DFT results

Q: What does RPBE give for As diffusion along the coincidence interface of Rh(111) with Al-terminated α-Al2O3(0001) (3:1 coincidence cell, rotation angle 30°, Al2O3 strained by -2.2% and -2.2%) (remark: the same calculation in r2SCAN missed its lab check; an idealized interface; the cell's two interfaces act on each other across the thin layer)?
A: The energy of the substitutional As above the most stable state of As there is 0.00 eV and the energy of the pair of substitutional As and a vacancy on Rh sites above the most stable state of As there is 0.07 eV.